Computed values

With PBEsol, we obtain for the Sr-Ca-Pd-Zn compound SrCaPd2Zn [Imm2] a compression modulus of 64 GPa.